Simulation summary

| compound | system | functional | shortest distance from the molecule's H to the surface's Ru [Å] | height of the precursor's Hf above the undisturbed layer's top heavy atom [Å] | net Bader charge of the adsorbed molecule [e] |
|---|---|---|---|---|---|
| pristine Ru(0001) | (cyclopentadienyl)tris(dimethylamido)hafnium adsorbed on a full inhibitor layer of N,N-dimethylaniline (bound by PhNMe2 → C8H10N* + ½ H2; 1.9 per nm²), less one molecule per cell,, surface cell area 1.57 nm² | r2SCAN+rVV10 | 2.44 | 1.5 | -0.07 |